- WCo8 in I4/mmm: r2SCAN meta-GGA W local moment -0.35 Bohr magnetons
- strontium iron molybdenum oxide in P21/c: r²SCAN+U shifted to the HSE06 gap computed energy difference ΔE (absorption onset minus band gap) 0.81 eV, E_onset (direct absorption, α = 10/μm) 1.25 eV, α_dir(589 nm) 2.9 per μm, ideal solar conversion efficiency of a 0.5 micron thick PV cell without phonon-assisted absorption 3.3 %
- Ag3NpI2Br6 in C2/m: r²SCAN+U computed fundamental gap including spin–orbit effects 0.00 eV
- Hg2ReBr8 in C2/m: r²SCAN+rVV10 computed energy band gap 1.26 eV